DFT results

## VTaC2 (space group P4/mmm), (110) surface, 6.5 Å film
PET-OMat-S (machine-learned potential) results
surface energy: 1.2 J/m2

## Ca3S2Se (11-20) surface (space group #187), 8.0 Å thin film
DFT (PBEsol) results
surface energy: 0.8 J/m2

## Si2GeC (space group #115)
AM05 results
density of states within about 0.4 eV of the Fermi level: 0.184 states/eV per atom

## HfZrO4 (space group P21/m)
HSE06@PBE results
theoretical widest gap near the Fermi level: 6.260 eV
theoretical gap between filled and empty levels: 6.260 eV